formula & symmetry & system & theory & result \\
\hline
Zr$_{2}$Co$_{2}$In intermetallic & P4/mbm & (201)-oriented surface & r2SCAN & surface energy 1.76 J/m^2 \\
ordered CdTe$_{0.5}$Se$_{0.5}$ & P-4m2 & $\mathrm{Sb_{Te}}$ defect & the study of a defect (r²SCAN+rVV10, along one configuration coordinate) & full width at half maximum of the defect emission at 300 K 0.28 eV; total Huang-Rhys (HR) factor of the defect centre 16.1 \\